- ScPSe4 (C2/m, monoclinic): DFT (r2SCAN) computed E_P at the smallest direct gap 0.00 eV
- Ta2V4O9 (R-3c): r2SCAN+U computed E_P at the smallest direct gap 0.07 eV, computed absorption onset relative to the band gap 0.15 eV, birefringence (λ = 589 nm) 0.499, index of refraction n for 589 nm light 2.86
- CuO (P21/c, monoclinic): r2SCAN+U computed E_P at the smallest direct gap 0.00 eV, computed absorption onset relative to the band gap 0.18 eV, birefringence (λ = 589 nm) 1.527, index of refraction n for 589 nm light 3.97; vs expt.: CuO (C2/c): refractive index = 2.7 (at 632.8 nm); CuO (tenorite, C2/c): size of the birefringence = 0.54 (single crystal)
- Ga2Ge2SeS (P3m1, trigonal): r2SCAN+D4 computed E_P at the smallest direct gap 0.28 eV
- HfMo6S8 (P1, triclinic): DFT (r2SCAN) computed E_P at the smallest direct gap 0.10 eV
- BiScO4 (P2/c): DFT (r2SCAN) computed E_P at the smallest direct gap 0.45 eV
- Ba6PdTi2O11 (Immm, orthorhombic): r2SCAN+rVV10 computed E_P at the smallest direct gap 0.00 eV
- LiMg3HgAuAl2O8 (P2/m, monoclinic): DFT (r2SCAN) computed E_P at the smallest direct gap 0.81 eV
- KUS3 (Cmcm, orthorhombic): DFT (r2SCAN) computed E_P at the smallest direct gap 0.01 eV
- AgScP2Se6 (P-31c, trigonal): r2SCAN+rVV10 computed E_P at the smallest direct gap 0.05 eV
- GaGeSe (P-3m1, trigonal): r2SCAN+D4 computed E_P at the smallest direct gap 0.72 eV
- CoFe3Rh8O16 (P-4m2, tetragonal), gap: HSE06, wavelength: 496, thickness: 200: r2SCAN+U computed E_P at the smallest direct gap 0.86 eV
- RbInBr2 (Pnma, orthorhombic): DFT (r2SCAN) computed E_P at the smallest direct gap 0.00 eV
- CuSbTeS (P3m1, trigonal): DFT (r2SCAN) computed E_P at the smallest direct gap 1.48 eV
- SrHg3Ti4O12 (R-3), gap: HSE06, wavelength: 450, thickness: 500: DFT (r2SCAN) computed E_P at the smallest direct gap 0.04 eV
- MnFe2TiO6 (R3, rhombohedral): r2SCAN+U computed E_P at the smallest direct gap 0.09 eV, computed absorption onset relative to the band gap 0.33 eV, birefringence (λ = 589 nm) 0.237, index of refraction n for 589 nm light 3.03
- FeGaRh2O6 (R3): r2SCAN+U computed E_P at the smallest direct gap 0.02 eV, computed absorption onset relative to the band gap 0.08 eV, birefringence (λ = 589 nm) 0.245, index of refraction n for 589 nm light 3.29
- YSiHBrF3 (Cmcm, orthorhombic): DFT (r2SCAN) computed E_P at the smallest direct gap 5.40 eV
- AgScP2S6 (P-31c): r2SCAN+rVV10 computed E_P at the smallest direct gap 0.02 eV
- LiCuB3N3I2 (P2, monoclinic): r2SCAN+rVV10 computed E_P at the smallest direct gap 0.00 eV
- Ba4ZrO6 (R-3c, rhombohedral): DFT (r2SCAN) computed E_P at the smallest direct gap 0.00 eV
- Mo5Si3Te3Se7S6 (Pm), gap: HSE06, wavelength: 589, thickness: 500: r2SCAN+rVV10 computed E_P at the smallest direct gap 1.03 eV
- LiVS2 (C2/m): r2SCAN+rVV10 computed E_P at the smallest direct gap 0.21 eV
- Pb4La2O7 (P-1, triclinic): DFT (r2SCAN) computed E_P at the smallest direct gap 0.04 eV